Simulation summary

[DD-PBE0 on HSE06 geometries] monoclinic ZrO2 in P21/c, Si on Zr's site next to Si on Zr's site, charge +1, spin 1/2, about C1 symmetry, nucleus: O with 2 Si at 1.66 to 1.88 Å and 1 Zr at 2.37 Å, 4.26 Å from the atom with the most spin: isotropic ¹⁷O hyperfine coupling a = -2.33 MHz, axial ¹⁷O hyperfine coupling b (A∥ = a + 2b) = -3.83 MHz, net spin on the atom (in its Voronoi cell) = 0.020 electrons
[PBEsol on HSE06 geometries] magnesium monoxide, Cd substitutional on Mg, charge +1, spin 1/2, about D2h symmetry, nucleus: O with 5 Mg at 2.12 to 2.16 Å and 1 Cd at 2.14 Å, with the most spin, mean of 2 alike: isotropic ¹⁷O hyperfine coupling a = -16.9 MHz, axial ¹⁷O hyperfine coupling b (A∥ = a + 2b) = -27.6 MHz, quadrupole coupling eQVzz/h of ¹⁷O = -4.65 MHz, net spin on the atom (in its Voronoi cell) = 0.174 electrons
[HSE] o-hafnium(IV) oxide in Pca21, Zr substitutional on Hf neighboring a N substitutional on O, charge 0, spin 1/2, on the O site with 3 Hf at a mean 2.10 Å, about C1 symmetry, nucleus: O with 4 Hf at 2.13 to 2.24 Å, 2.78 Å from the atom with the most spin (remark: the electron may be partly the host's own): isotropic ¹⁷O hyperfine coupling a = -10.6 MHz, axial ¹⁷O hyperfine coupling b (A∥ = a + 2b) = -4.15 MHz, quadrupole coupling eQVzz/h of ¹⁷O = -1.53 MHz, field-gradient asymmetry η = 0.34, net spin on the atom (in its Voronoi cell) = 0.024 electrons, net s spin on the atom (in its PAW sphere) = 0.001 electrons
[PBEsol on HSE06 geometries] cubic yttrium sesquioxide, O interstitial neighboring a Zr substitutional on Y, charge 0, spin 1/2, on the Y site with 6 O at a mean 2.28 Å, about C1 symmetry, nucleus: O with 4 Y at 2.23 to 2.32 Å, 2.82 Å from the atom with the most spin (remark: this charge is never the stable one): isotropic ¹⁷O hyperfine coupling a = -4.24 MHz, axial ¹⁷O hyperfine coupling b (A∥ = a + 2b) = -6.44 MHz, quadrupole coupling eQVzz/h of ¹⁷O = -0.69 MHz, net spin on the atom (in its Voronoi cell) = 0.040 electrons
[r²SCAN on HSE06 geometries] β-gallium sesquioxide in C2/m, Be substitutional on Ga neighboring an Al substitutional on Ga, charge 0, spin 1/2, on the Ga site with 4 O at a mean 1.84 Å and the Ga site with 6 O at a mean 2.00 Å, about C1 symmetry, nucleus: O with 1 Be at 2.01 Å and 2 Ga at 2.08 Å, with the most spin (remark: in a test radical the isotropic part was over 25% off the all-electron value): isotropic ¹⁷O hyperfine coupling a = -102 MHz, axial ¹⁷O hyperfine coupling b (A∥ = a + 2b) = -125 MHz
[PBEsol on HSE06 geometries] theta-aluminum(III) oxide in C2/m, H interstitial neighboring a F substitutional on O, charge -1, spin 1/2, on the O site with 3 Al at a mean 1.83 Å, about C1 symmetry, nucleus: O with 4 Al at 1.80 to 1.97 Å, 1.8 Å from the atom with the most spin (remark: this charge is never the stable one): isotropic ¹⁷O hyperfine coupling a = -90.4 MHz, axial ¹⁷O hyperfine coupling b (A∥ = a + 2b) = -5.47 MHz, quadrupole coupling eQVzz/h of ¹⁷O = 0.44 MHz, net spin on the atom (in its Voronoi cell) = 0.050 electrons
[DD-PBE0 on HSE06 geometries] hafnium zirconate in Pc, N substitutional on O neighboring a La substitutional on Hf, polar orthorhombic phase, Hf and Zr in alternate (001) planes, charge +1, spin 1/2, on the O site with 2 Hf and 2 Zr at a mean 2.19 Å, about C1 symmetry, nucleus: O with 2 Hf at 2.11 to 2.25 Å and 2 Zr at 2.16 to 2.38 Å, 2.63 Å from the atom with the most spin (remark: this charge is never the stable one): isotropic ¹⁷O hyperfine coupling a = -2.85 MHz, axial ¹⁷O hyperfine coupling b (A∥ = a + 2b) = -2.92 MHz, quadrupole coupling eQVzz/h of ¹⁷O = 1.09 MHz, net spin on the atom (in its Voronoi cell) = 0.016 electrons
[PBEsol on HSE06 geometries] InGaZnO4 in P2/m, vanadium (V, which isn't a vacancy) on Ga's site, Ga and Zn ordered in rows, charge 0, spin 1, about Cs symmetry, nucleus: O with 1 Ga at 1.88 Å, 1 V at 1.93 Å and 1 Zn at 2.00 Å, 1.93 Å from the atom with the most spin, mean of 2 alike: isotropic ¹⁷O hyperfine coupling a = 1.13 MHz, axial ¹⁷O hyperfine coupling b (A∥ = a + 2b) = -2.16 MHz, quadrupole coupling eQVzz/h of ¹⁷O = 4.39 MHz, net spin on the atom (in its Voronoi cell) = 0.020 electrons
[r²SCAN on HSE06 geometries] HfSiO4 in I41/amd, Al on Si's site next to P on Si's site, charge +1, spin 1/2, about Cs symmetry, nucleus: O with 1 Si at 1.63 Å and 2 Hf at 2.11 to 2.31 Å, 2.77 Å from the atom with the most spin, mean of 2 alike (remark: in a test radical the isotropic part was over 25% off the all-electron value): isotropic ¹⁷O hyperfine coupling a = -6.35 MHz, axial ¹⁷O hyperfine coupling b (A∥ = a + 2b) = -7.21 MHz
[DD-PBE0 on HSE06 geometries] zircon-type ZrSiO4, P substitutional on Si, charge 0, spin 1/2, about Cs symmetry, nucleus: O with 1 P at 1.55 Å and 2 Zr at 2.24 to 2.35 Å, 4.35 Å from the atom with the most spin, mean of 2 alike (remark: this charge is never the stable one): isotropic ¹⁷O hyperfine coupling a = -2.64 MHz, axial ¹⁷O hyperfine coupling b (A∥ = a + 2b) = -0.19 MHz, quadrupole coupling eQVzz/h of ¹⁷O = -5.55 MHz, net spin on the atom (in its Voronoi cell) = 0.001 electrons
[r²SCAN on HSE06 geometries] rutile GeO2 in P42/mnm, As on Ge's site next to a vacancy of O, charge 0, spin 1/2, about Cs symmetry, nucleus: O with 1 As at 1.90 Å and 2 Ge at 1.90 to 1.95 Å, 4.38 Å from the atom with the most spin (remark: this charge is never the stable one; in a test radical the isotropic part was over 25% off the all-electron value): isotropic ¹⁷O hyperfine coupling a = -17.6 MHz, axial ¹⁷O hyperfine coupling b (A∥ = a + 2b) = -2.96 MHz
[r²SCAN on HSE06 geometries] zinc monoxide, Al substitutional on Zn neighboring an Ag substitutional on Zn, charge +1, spin 1/2, about C1 symmetry, nucleus: O with 3 Zn at 1.97 to 1.99 Å and 1 Ag at 2.12 Å, 2.12 Å from the atom with the most spin (remark: in a test radical the isotropic part was over 25% off the all-electron value): isotropic ¹⁷O hyperfine coupling a = -52.5 MHz, axial ¹⁷O hyperfine coupling b (A∥ = a + 2b) = -37.5 MHz
[HSE] A-lanthanum sesquioxide, Fe substitutional on La, charge +3, spin 2, about C1 symmetry, nucleus: O with 1 Fe at 1.73 Å and 3 La at 2.65 to 2.79 Å, 1.73 Å from the atom with the most spin (remark: this charge is never the stable one; a lower, rearranged state exists): isotropic ¹⁷O hyperfine coupling a = -10.4 MHz, axial ¹⁷O hyperfine coupling b (A∥ = a + 2b) = -5.17 MHz, net spin on the atom (in its Voronoi cell) = 0.161 electrons, net s spin on the atom (in its PAW sphere) = 0.005 electrons, net p spin on the atom (in its PAW sphere) = 0.121 electrons